Calculated properties

Q: What does MACE-MPA-0+D3(BJ) (machine-learned potential) give for Cu3VSe2S2 [Cmm2, orthorhombic]?
A: The mixing energy relative to Cu3VSe4 and Cu3VS4 in the P-43m structure is -4.989 meV/atom.